Calculated properties

PBE+D4 predicts that a neutral Bi-on-Se antisite (site 3 of 3) in nevskite (bismuth monoselenide) (space group P3̄m1) (36-atom host supercell) (remark: doubtful) has a net spin moment of the cell of 0.000 μB and a largest spin moment on one atom of 0.000 μB.